We ran r²SCAN on NiAu₂Zn₅ (space group I4/mmm, #139) and found that its interband contribution to ε_2 at 3 eV is 15 and its interband contribution to ε_2 at 5 eV is 5.8.

When MgPtGe (space group F-43m, #216) is calculated with r²SCAN, the ΔE_f is -0.6 eV atom⁻¹.

When Rh4GeSi3 (space group Pm) is calculated with r²SCAN, the elastic constant C11 is 413 GPa, the elastic constant C12 is 129 GPa, the elastic constant C13 is 148 GPa, the elastic constant C22 is 217 GPa, the elastic constant C23 is 172 GPa and the elastic constant C33 is 351 GPa.

When K₂PbBeBr₆ (space group R3, #146) is calculated with r²SCAN+rVV10, the nearest-neighbour bond length d(Be–Br) is 2.09 Å, the nearest-neighbour bond length d(Pb–Br) is 2.78 Å and the nearest-neighbour bond length d(K–Br) is 3.18 Å.

We ran r²SCAN+rVV10 on CrP2S6 (space group R3) and found that its 3d orbital population per Cr atom (occupied states) is 4.7, its DOS-weighted average of E − E_F over occupied Cr 3d states is -2.10 eV, its 3p orbital population per P atom (occupied states) is 2.9, its 3p orbital population per S atom (occupied states) is 4.4 and its DOS-weighted average of E − E_F over occupied S 3p states is -2.61 eV.

We ran r²SCAN on SrNb₄O₆ (space group P4/mmm, #123) and found that its lightness (L*) is 72, its CIELAB red-green coordinate a* is -5, its b* (CIELAB color) is 14 and its CIELAB chroma C* is 14.

When Ni5CuGa3 (space group P63/mcm) is calculated with r²SCAN, the average QTAIM atomic volume of Ni is 11.7 Å3, the average QTAIM atomic volume of Cu is 11.2 Å3 and the average QTAIM atomic volume of Ga is 11.7 Å3.

When PdPt₂In₄ (space group R-3m, #166) is calculated with r²SCAN, the interband contribution to ε_2 at 0.5 eV is 100, the interband contribution to ε_2 at 0.75 eV is 59, the interband contribution to ε_2 at 1 eV is 32, the interband contribution to ε_2 at 1.25 eV is 18, the interband contribution to ε_2 at 1.5 eV is 14 and the interband contribution to ε_2 at 2 eV is 11.

When AgAsTeO₆ (space group P-31c, #163) is calculated with r²SCAN, the ΔE(VB1–VB2) is 0.00 eV.

When Ni₂Pt₈Au (space group C2/m, #12) is calculated with r²SCAN, the μ_0M_s is 0.29 T and the spin polarization at E_F is -24 %.

We ran r²SCAN+rVV10 on AcBrCl2 (space group Pm) and found that its electron DOS effective mass is 0.79 m0, its effective density of states for electrons at T = 300 K is 1.8e+19 cm^-3, its energy difference between the first and second conduction bands is 0.56 eV, its hole effective mass m_h* is 3.5 m0, its density of states effective mass of holes is 5.2 m0 and its effective DOS N_v (T = 300 K) is 3e+20 cm^-3.

We ran r²SCAN on La₂Rh₂In (space group Immm, #71) and found that its nearest-neighbour bond length d(Rh–In) is 2.77 Å and its nearest-neighbour bond length d(La–Rh) is 3.00 Å.